Computed values

Bi2GeO5 (space group Pnma); HSE06; calculated direct band gap: 4.17 eV; calculated band gap in the presence of spin-orbit coupling: 3.24 eV; calculated lowest direct bandgap including spin-orbit interaction: 3.82 eV; vs experimental value: Bi2GeO5 (orthorhombic, Cmc21): optical gap = 3.35 eV (powder, nanostructure, from absorption edge near 370 nm, nanosheet microflowers, UV-vis diffuse reflectance)
cubic LuCu₅; r²SCAN; V_zz at the Lu nucleus: 0.00 ×10²¹ V/m²
Ga1 Nb3 Si1 (space group Cmmm); r²SCAN; CIE L*: 76; colour parameter a*: 2; colour coordinate b*: 1; C* (CIELAB color): 2
C₁₀H₆Cu₃N₁₆O₄ (space group P2₁/c); r2SCAN+rVV10; maximum spin moment within an atomic sphere: 0.59 μ_B; energy difference E_non-AM − E_AM between the most stable non-altermagnetic and altermagnetic orders: -4.7 meV per magnetic atom
Au1 Cu1 Si1 (space group Fmmm); r²SCAN; interband contribution to ε_2 at 0.5 eV: 15; interband contribution to ε_2 at 0.75 eV: 25; interband contribution to ε_2 at 1 eV: 23; interband contribution to ε_2 at 1.25 eV: 24; interband contribution to ε_2 at 1.5 eV: 32; interband contribution to ε_2 at 2 eV: 28
CaLa2Se4 (space group I-42d); r2SCAN+rVV10; Pugh ratio (K/G): 1.85; v_l: 4.30 km/s; transverse acoustic velocity: 2.41 km/s; v_m: 2.68 km/s; θ_D: 269 K; κ_L,min: 0.58 W/m·K
BaNiZrS3 (space group Cmcm); r²SCAN; Drude plasma frequency: 0.51 eV; rms Fermi velocity ⟨v_F²⟩^(1/2): 1.39 ×10⁵ m/s; λ × ρ_0: 288 ×10⁻¹⁶ Ω m²; smallest principal plasma frequency: 0.22 eV; Drude plasma energy (maximum over directions): 0.68 eV; resistivity × MFP along the best axis: 169 ×10⁻¹⁶ Ω m²
Ba6PdAg (space group R-3); r²SCAN; net magnetization: 0.0 μ_B/atom